bare W(110), N atom (in C8H23N4Zr; bonded to 2 C and Zr, and to 2 W of the surface) of reacted Zr(NMe2)4 (split into C8H23N4Zr (on W) and H (on W)), coverage 0.88 per nm²
functional: RPBE ΔSCF on r²SCAN+rVV10 geometries
remark: not checked against measurements; other products may be lower
core-level N 1s binding-energy shift (relative to N bonded to 2 C and Zr in gaseous Zr(NMe2)4, after adding the adsorbate-free surface's work function): 0.99 eV

SiO$_{2}$ on the Si$_{3}$N$_{4}$ substrate, N atom (bonded to 3 Si at 1.70 to 1.71 Å; 2.3 Å into the amorphous Si3N4 from the interface) in a stack
functional: HSE06 ΔSCF
remark: atoms' shifts narrowly missed their lab check; one small model of the interface
core-level N 1s binding-energy shift (relative to the mean line inside the amorphous Si3N4): 0.11 eV